a rhombohedral TlYS2(11-20) slab (space group R-3m) (slab thickness = 4.0 Å) was studied in WC, where its electron affinity χ equals 3.02 eV.
Within PBE+D3(BJ), a two-dimensional (2D) nanosheet of rhombohedral WSSe (space group R3m) (4L) is found to have a cleavage energy Ecl of 0.69 J m-2.
Within DFT (PBEsol), the point defect Zn(Al) in tetragonal ordered Ga0.75Al0.25Sb0.5As0.5 (space group P-4m2) (substituted fraction x = 1/4) is found to have a ΔE_sub of 0.40 eV.
The point defect Ge(Si) (next to 6 Ni and 3 Pd) in trigonal PdNiSi (space group P31m) (substituted fraction x = 1/9) was studied in r2SCAN meta-GGA, where its a equals 6.086 angstrom, its c equals 3.526 angstrom, its average bond length at the dopant site (9 nearest neighbors) equals 2.411 angstrom and its relative change in volume per atom equals 0.855 %.
The (11-20) surface of CuInS2 (space group P3m1) (3.9 Å film) was studied in PBE+D3(BJ) (remark: doubtful: it includes the strain energy of another functional's geometry), where its surface formation energy equals 0.48 J m-2.
Within DFT (PBEsol), Pd2LiBi (space group Fm-3m) is found to have an a of 6.449 angstrom, a density of 10.62 g/cm3, an average nearest-neighbor distance of 2.792 angstrom and a minimum distance between any two atoms of 2.792 angstrom.
The neutral point defect v(Ge) in trigonal ordered Ge0.5SiSn0.5C (space group P3m1) (supercell size: 24 atoms, reference: pure elements) was studied in PET-OMAD-S (machine-learned potential), where its formation energy E_f equals 1.11 eV.
Within PET-OMAD-S (machine-learned potential), rhombohedral MoSiC2 (space group R3m) is found to have a cell volume per atom of 11.4 Å3/atom.
Within DFT (PBE), monoclinic ordered SnS1.25Te0.5Se0.25 (space group Cm) is found to have a longitudinal sound speed in the polycrystalline material of 3.327 km/s, an aggregate shear-wave velocity VS of 1.859 km/s and a ΘD (elastic) of 203.9 K.
O substituting for N (site 2 of 6) in Hf3ZrNb2N6 (space group P3m1) (1 in 18) was studied in MACE-MPA-0 (machine-learned potential), where its ΔE_sub equals -1.29 eV.
Within HSE06@PBE, tetragonal KInS2 (space group I-42d) is found to have a theoretical minimum direct energy gap of 2.905 eV.
Within DFT (PBE), an orthorhombic Ge5Si(010) slab (space group Imm2) (slab thickness 18.2 Å, H-passivated) is found to have a VBM depth below vacuum of 4.38 eV.